{"compound": "tetragonal SnNi2Ti2", "space_group": "P42/mnm", "method": "r²SCAN", "enthalpy of formation [eV per atom]": -0.5}